DFT results

| crystal | symmetry | system | functional | result |
|---|---|---|---|---|
| In2Pd5Rh | Pbam | - | r2SCAN meta-GGA | spectral reflectance R(λ) at 450 nm 58 %; spectral reflectance R(λ) at 550 nm 66 %; spectral reflectance R(λ) at 633 nm 67 %; spectral reflectance R(λ) at 650 nm 67 % |
| Mg30MnO32Sn | P4/mmm | - | HSE06 hybrid DFT | size of the largest magnetic moment inside any manganese atomic sphere 4.02 Bohr magnetons |
| BaMgCdBr6 | P-31c | - | r²SCAN+rVV10 | Mg quadrupolar coupling constant CQ (absolute value) 0.270 MHz; highest nuclear quadrupole resonance frequency of magnesium 0.081 MHz; Vzz(Cd) 0.29 ×10²¹ V/m²; asymmetry parameter of the electric field gradient at Cd 0.00; Vzz(Br) -14.1 ×10²¹ V/m²; asymmetry parameter of the electric field gradient at Br 0.37 |
| CsNdTa2O7 | P4/mmm | - | r2SCAN meta-GGA | mean Bader charge on cesium atoms 0.90 e; mean Bader charge on neodymium atoms 2.26 e; mean Bader charge on tantalum atoms 2.98 e; mean Bader charge on oxygen atoms -1.30 e |
| C7H8N2OS | P21/c | - | r²SCAN+rVV10 | per-atom electron population of the occupied N(2p) states 3.5; DOS-weighted average of E − E_VBM over occupied N 2p states -3.86 eV; per-atom electron population of the occupied S(3p) states 4.0; DOS-weighted average of E − E_VBM over occupied S 3p states -2.33 eV |
| SrCaRu2O8 | P-3m1 | - | HSE06 hybrid DFT | calculated smallest direct band-gap energy Eg,dir 2.51 eV |
| EuSn3 | Pm-3m | Mössbauer hyperfine parameters of 119Sn | r2SCAN meta-GGA | chemical isomer shift of tin relative to SnO2 or CaSnO3 2.52 mm/s; quadrupolar splitting for Sn -1.24 mm/s; Vzz(Sn) 14.9 ×10²¹ V/m² |
| Br8FrIn3 | P-3m1 | - | r²SCAN+rVV10 | mean Bader charge on francium atoms 0.88 e; mean Bader charge on indium atoms 1.24 e; mean Bader charge on bromine atoms -0.58 e |
| BaRh2Al3 | Cmcm | - | r2SCAN meta-GGA | stiffness coefficient c11 134 GPa; stiffness coefficient c12 83.9 GPa; stiffness coefficient c13 43.0 GPa; stiffness coefficient c22 144 GPa; stiffness coefficient c23 72.9 GPa; stiffness coefficient c33 228 GPa |
| In2Pd3Ti | Cmmm | - | r2SCAN meta-GGA | ε1 at 633 nm 2.1; imaginary permittivity ε″ at 633 nm 21 |
| C10H11BrClNO3 | P21 | - | r²SCAN+rVV10 | stiffness coefficient c46 -1.3 GPa |
| Ir4Nb3V | P2/m | - | r2SCAN meta-GGA | Vzz(V) -2.24 ×10²¹ V/m²; asymmetry parameter of the electric field gradient at V 0.36; V quadrupolar coupling constant CQ (absolute value) 2.81 MHz; highest nuclear quadrupole resonance frequency of vanadium 0.595 MHz |